According to r²SCAN+rVV10 with HSE06 band edges, C2/c SrSiO3(10-1) on R-3m Bi2Te2Se(0001) has a valence offset (film less substrate) of -2.57 eV and a conduction offset (film less substrate) of 3.59 eV.
According to r²SCAN+rVV10 with HSE06 band edges, cubic C(110)/monoclinic BaBiO3(111) has a valence offset (film less substrate) of -1.15 eV and a conduction offset (film less substrate) of 3.56 eV.
At the DFT (r2SCAN) level, Zn in Cu at 700 K shows a free energy of segregation to grain boundaries of -0.138 eV, a segregation energy at the deepest site of -0.183 eV and a volume added per dissolved atom of 1.91 Å³.
According to r²SCAN+rVV10 with HSE06 band edges, 1L-MoSi2N4/Au(100) (remark: this method failed a lab check: a barrier's change between two contacts, against spectra) has an electron barrier of 0.880 eV and a hole barrier of 1.50 eV.
At the r²SCAN+rVV10 with HSE06 band edges level, R-3m BaGeF6(11-20) on Fm-3m SrF2(111) shows a valence offset (film less substrate) of -1.02 eV and a conduction offset (film less substrate) of -1.53 eV.
According to r²SCAN+rVV10 with HSE06 band edges, Fm-3m Ag(111) on Fd-3m MgRh2O4(111), fit 3 (remark: this method failed a lab check: a barrier's change between two metals on one substrate) has an electron barrier of 1.80 eV and a hole barrier of 1.32 eV.
At the r²SCAN+rVV10 level, tetragonal AlGaAs2(100) [zincblende (110)] on a cubic MgO(100) substrate shows a work of separation of 0.559 J/m², a shortest distance across of 1.89 Å and an interface dipole of 2.39 eV.
According to r²SCAN+rVV10, Fm-3m CoSi2(110) on F-43m CdSe(110) (remark: this method failed a lab check: work of separation) has a work of separation of 1.03 J/m².
At the r²SCAN+rVV10 with HSE06 band edges level, the tetragonal Ta2Se(001)/hexagonal GaN(11-20) interface (remark: this method failed a lab check: a barrier's change between two metals on one substrate) shows an electron barrier of 0.837 eV and a hole barrier of 2.36 eV.
At the DFT (r2SCAN) level, Ca6TiO8 (Fm-3m) shows a formation energy of -3.3 eV per atom.
According to r²SCAN+rVV10, cubic AlSb(110) on a cubic ScNiBi(110) substrate has a work of separation of 1.89 J/m², a shortest distance across of 2.57 Å and an interface dipole of 0.107 eV.
At the r²SCAN+rVV10 level, P-3m1 ZrTe2(0001) on R-3m KYS2(0001) (remark: this method failed a lab check: work of separation) shows a work of separation of 0.356 J/m².
According to r²SCAN+rVV10, cubic Ir(100) on a tetragonal CaHCl(001) substrate (remark: this method failed a lab check: work of separation) has a work of separation of 0.801 J/m².
According to r²SCAN+rVV10, cubic Pt(111) on a cubic YNi2(111) substrate has a work of separation of 4.77 J/m², a shortest distance across of 2.46 Å and a contact potential of 2.58 eV.
At the r²SCAN+rVV10 with HSE06 band edges level, hexagonal YInO3(11-20)/cubic GaAs(110) shows a valence offset (film less substrate) of -2.49 eV and a conduction offset (film less substrate) of -0.218 eV.
At the dielectric-dependent PBE0 level, an a-Al0.5Si0.5N1.17/GaN gate stack (remark: a learned potential made the glass) shows a theoretical insulator gap of 4.26 eV.